{"formula": "CaBaTe2", "sg": "No. 123", "xc": "DFT (PBEsol)", "bulk modulus K [GPa]": 35}